3R-tungsten disulphide in R3m, +1.5% uniaxial deformation along [11̄00], cell otherwise fixed | GFN1-xTB (tight binding) (remark: doubtful: it relaxed to a cell whose proportions differ from the given one's by over 8%) | energy relative to the unstrained cell 2.400 meV/atom | uniaxial stress, positive in tension 2.947 GPa
Fe5PtPd3Ni in P4mm, -0.5% biaxial strain in the (100) plane | SevenNet-l3i5 (machine-learned potential) | energy relative to the unstrained cell 0.500 meV/atom | mean in-plane stress, positive in tension -1.166 GPa
Zn₄AlGaO₇ in P6₃/mmc, +3% (0001) biaxial strain, out-of-plane dimension fixed | DFT-r2SCAN | energy relative to the unstrained cell 23.16 meV/atom | mean in-plane stress, positive in tension 10.83 GPa
W2Co3Ni3 in R32, +2.25% biaxial strain in the (0001) plane, other dimensions held | EAM (force field) | energy relative to the unstrained cell 15.21 meV/atom | mean in-plane stress, positive in tension 8.091 GPa
Co4FePtNi12 in P-1, +2% uniaxial strain along [100], other dimensions held | MACE-MPA-0 (machine-learned potential) | energy relative to the unstrained cell 4.945 meV/atom | uniaxial stress, positive in tension 6.822 GPa
SnSi₄Ge₄C in Cm, +1.5% equibiaxial strain in (100) | DFT-HSE06 | energy relative to the unstrained cell 5.316 meV/atom | mean in-plane stress, positive in tension 2.788 GPa
ordered Ti₀.₂₅Zr₀.₇₅S₀.₂₅Se₁.₇₅ in P3m1, +3.6% equibiaxial strain in (0001) | r2SCAN+D3(BJ) | energy relative to the unstrained cell 26.01 meV/atom | mean in-plane stress, positive in tension 4.498 GPa
ordered In₀.₇₅Ga₀.₂₅Te, atomically thin sheet, uniaxially strained by -0.75% along a shortest lattice vector | PET-OMAD-S (machine-learned potential) | energy relative to the unstrained cell 0.290 meV/atom | uniaxial stress, positive in tension -0.318 N/m
PbMg2Se2Te in Immm, +2.25% uniaxial strain along [001], other dimensions held | MACE-MPA-0 (machine-learned potential) | energy relative to the unstrained cell 3.534 meV/atom | uniaxial stress, positive in tension 1.870 GPa
Ba₃FeSn₂O₉ in P3̄m1, uniaxial strain ε = -0.8% along [112̄0] | PET-OMat-S (machine-learned potential) | energy relative to the unstrained cell 0.542 meV/atom | uniaxial stress, positive in tension -1.504 GPa
ordered WSe₀.₂₅Te₁.₇₅ in Pm, uniaxial strain ε = +0.8% along [100] | rev-vdW-DF2 | energy relative to the unstrained cell 0.627 meV/atom | uniaxial stress, positive in tension 1.034 GPa
Al5Sb3Se3 in Pmm2, +0.8% uniaxial strain along [010] | SevenNet-l3i5 (machine-learned potential) | energy relative to the unstrained cell 0.299 meV/atom | uniaxial stress, positive in tension 0.406 GPa
ScNb₄Fe₅ in P4/mmm, uniaxial strain ε = +2.4% along [100] | SevenNet-l3i5 (machine-learned potential) | energy relative to the unstrained cell 2.985 meV/atom | uniaxial stress, positive in tension 2.756 GPa
La₉Co₂NiBi₃ in P3̄m1, uniaxial strain ε = +1.2% along [11̄00] | PET-MAD-S 1.6 (machine-learned potential) | energy relative to the unstrained cell 0.555 meV/atom | uniaxial stress, positive in tension 0.495 GPa
Ti7Mo6 in R-3m, -0.75% biaxial strain in the (0001) plane | EAM (force field) | energy relative to the unstrained cell 1.374 meV/atom | mean in-plane stress, positive in tension -1.668 GPa
Sn2SeTe, sheet, +1.2% biaxial strain in its plane | DFT-PBEsol | energy relative to the unstrained cell 2.382 meV/atom | mean in-plane stress, positive in tension 1.433 N/m